DFT results

At the GGA-PBEsol level, BTO (No. 221) (fixed PbTiO₃ cell) (remark: doubtful) shows a reciprocal of the direction-averaged inverse hole effective mass of 1.067 m0. At the vdW-DF-C09 level, BiCuBr₂I₂ (No. 10) (under 1.5 GPa pressure) shows a reciprocal of the direction-averaged inverse hole effective mass of 0.827 m0.